Calculated properties

Calculations on gamma-sodium metaaluminate with derived from HSE06, and from the study of self-trapping (r²SCAN, with the carrier's self-interaction removed), with any spin-orbit correction yield a calculated band gap, with any spin-orbit shift, less the depth of the self-trapped hole's level of 3.49 eV.
With derived from HSE06, and from the study of self-trapping (r²SCAN+rVV10, with the carrier's self-interaction removed), with any spin-orbit correction, we obtain for Rb3Zn4GaF12 in I4mm a calculated band gap, with any spin-orbit shift, less the depth of the self-trapped hole's level of 1.38 eV.
Calculations on V2TeO7 in P212121 with derived from HSE06, and from the study of self-trapping (r²SCAN, with the carrier's self-interaction removed), with any spin-orbit correction yield a calculated band gap, with any spin-orbit shift, less the depth of the self-trapped hole's level of 1.15 eV.
Calculations on Na3Zn4InF12 in Pmc21 with derived from HSE06, and from the study of self-trapping (r²SCAN+rVV10, with the carrier's self-interaction removed), with any spin-orbit correction yield a calculated band gap, with any spin-orbit shift, less the depth of the self-trapped hole's level of 0.77 eV.